DFT results

Nb6FeRh (Pm-3), (110) surface by r2SCAN meta-GGA → surface energy σ 2.83 J m-2
SrYCuS3 (Pnma, no. 62) by r2SCAN meta-GGA → theoretical density 4.26 g/cm³, energy relative to competing phases -52 meV/atom, cohesion energy 5.07 eV/atom
Pb3Te2Br2 (R-3m, no. 166) by vdW-DF-cx → ΔE_f -0.57 eV/atom
Zn2VO4 (Imma, no. 74) by r2SCAN meta-GGA → modulus of elasticity in shear 61 GPa, elastic modulus (E) 166 GPa